First-principles data

formula & symmetry & method & minimum silver–bromine bond distance d_min [Å] & minimum silver–iodine bond distance d_min [Å] \\
\hline
Ag3IBr2 & Imm2, orthorhombic & r²SCAN+rVV10 & 2.69 & 2.79 \\